Computed values

AgZn2InO4 (I-42m, No. 121) by HSE06 → volume 13.9 Å³ per atom
zircon DyVO4 by HSE06 → largest spin moment on one atom 4.918 μB [expt.: ordered moment = 9 μB (for Dy, 1.85 K)]